Simulation summary

We ran HSE06 on the tetragonal Zn$_{4}$Rh$_{5}$Si (101) surface in P4/mmm, tetragonal (11.6 Å thick film) and found that its computed E$_{gap}$ is 0.00 eV.

When the (010) surface of Ni7In3 in C2/m (7.6 Å film) is calculated with r2SCAN, the near-Fermi-level density of states (DOS, window half-width ≈ 0.2 eV) is 1.009 states/eV per atom.